CsRbCaCl₂Br₂ [#107] was studied in DFT (PBEsol), where its atomic volume equals 35.3 Å^3/atom.